Calculated properties

We ran r2SCAN+rVV10 on Ba2PtI2 (space group P-3m1) (without spin polarization) and found that its theoretical smallest direct gap is 2.51 eV.
We ran HSE06 on TlOF (space group Fddd) and found that its theoretical smallest direct gap is 0.65 eV.